Simulation summary

crystal & system & functional & remark & core-level Al 2p3/2 binding energy (from the vacuum level of the adsorbate-free surface, calibrated to one measured line) [eV] \\
\hline
bare α-Al2O3(0001) & surface Al atom (bonded to 3 O, and to Cl of the adsorbate; 0.5 Å above the adsorbate-free surface's top heavy atom) beside reacted SiCl4 (split into Cl3Si (on Al and O) and Cl (on Al)), coverage 0.73 per nm² & PBEsol ΔSCF on r2SCAN+rVV10 geometries & its lab check passed, but had no case like this; its calibration, in a metal, may not carry over; other products may be lower & 77.75 \\